First-principles data

| crystal | system | method | remark | result |
|---|---|---|---|---|
| (111) surface of silicon with every outermost atom terminated by a single hydrogen atom | etch step (*Si)GeH2F + HF(g) + H2O(g) → *SiH + GeH2F2(g) + H2O(g) (HF breaking the last Ge-Si back bond, with H2O as the proton's relay), 1.15 nm² cell | rev-vdW-DF2//r2SCAN+rVV10 | r2SCAN+rVV10 missed its lab check on barriers | activation barrier relative to the adsorbed reactants 1.85 eV; E(TS) − E(separated reactants) 0.94 eV; reverse barrier height measured from the adsorbed product state 1.48 eV |
| β-Si3N4(0001) bearing 6.0 NH2 groups and 6.0 NH groups per nm² | reaction N-SiH2(NHtBu)* + NH3 → N-SiH2(NH2)* + tBuNH2 (co-reactant's ligand exchange; following N-H* + SiH2(NHtBu)2 → N-SiH2(NHtBu)* + tBuNH2; the grafted Si is bonded to one NH of the surface), 1.50 nm² cell | r2SCAN+rVV10 | this method missed its lab check on barriers | activation barrier relative to the adsorbed state 1.40 eV; apparent activation energy (TS relative to the separated reactants) 1.02 eV; activation energy of the reverse reaction starting from the adsorbed products 1.49 eV; overall energy barrier including desorption (largest rise from any state to a later one) 1.40 eV |
| hydroxylated α-Al2O3(0001) with 15.3 bridging OH/nm² | reaction O-H* + AlH3(NEtMe2) → O-AlH2(NEtMe2)* + H2 (first ligand exchange), 1.37 nm² cell | HSE06-D3(BJ)//r2SCAN+rVV10 | r2SCAN+rVV10 missed its lab check on barriers | activation barrier relative to the adsorbed state 0.72 eV; apparent activation energy (TS relative to the separated reactants) -0.53 eV; activation energy of the reverse reaction starting from the adsorbed products 0.94 eV |
| F-covered α-cristobalite SiO2(101), 4.9 F per nm² | ligand transfer F* + SOCl2 → Cl* + SOFCl, which hands Cl to a top Si atom (originally bonded to 3 O and 1 F), 1.63 nm² cell | ωB97M-V//r2SCAN+rVV10 with a CCSD(T) cluster correction | r2SCAN+rVV10 missed its lab check on barriers | activation barrier relative to the adsorbed state 2.58 eV; energy of the transition state relative to the isolated reactants 2.24 eV; E_a,rev (from the adsorbed products) 1.93 eV; overall barrier including desorption (largest rise from any state to a later one) 2.58 eV |
| a-Ta2O5 (4.7 OH/nm²) | reaction C3H9Si* + H2 → C3H10Si + H* at a full inhibitor layer of (dimethylamino)trimethylsilane (bound by SiMe3(NMe2) + H* → SiC3H9* + C2H7N; 3.9 per nm²), 1.27 nm² cell | r2SCAN+rVV10 | this method missed its lab check on layers' densities and losses; one patch of a glass that a learned potential made; the slab has a lower form | activation energy from the adsorbed state 2.34 eV; apparent barrier (transition state vs. separated reactants) 2.28 eV; adsorbed-product state energy with respect to the isolated reactants 0.91 eV; reaction energy to the fully separated products, referenced to the separated reactants 1.45 eV; ΔE_r for non-interacting reactants going to non-interacting products, with the surface annealed 1.33 eV; product desorption energy 0.54 eV |
| OH-terminated monoclinic HfO2(-111) (2.3 terminal and 2.3 bridging OH nm⁻²) | reaction SiMe3(NMe2) → SiMe3* + NMe2* (with further changes of bonds; SiMe3(NMe2) = (dimethylamino)trimethylsilane), 1.31 nm² cell | rev-vdW-DF2//r2SCAN+rVV10 | r2SCAN+rVV10 missed its lab check on barriers; a lower path may exist | activation energy from the adsorbed state 1.20 eV; apparent barrier (transition state vs. separated reactants) 0.22 eV |
| W(110) with a terrace Cl coverage of 3.5 nm⁻² | etch step *WO2 + *Cl → WO2Cl(g) (the W is an adatom, and takes Cl from the terrace), 1.13 nm² cell | rev-vdW-DF2//r2SCAN+rVV10 | not checked against measurements; a higher saddle may lie on the way | forward activation energy 0.89 eV; E_a,rev (from the adsorbed products) 0.41 eV |
| OH-terminated disordered RuO2 layer on Ru(0001) at 3.8 OH/nm², modelling native ruthenium oxide | reaction aniline → NHPh* + H* (by N-H scission), 1.57 nm² cell | rev-vdW-DF2//r2SCAN+rVV10 | r2SCAN+rVV10 missed its lab check on barriers; its electronic state is in doubt; one patch of a glass that a learned potential made | activation energy from the adsorbed state 1.10 eV; apparent barrier (transition state vs. separated reactants) -0.42 eV |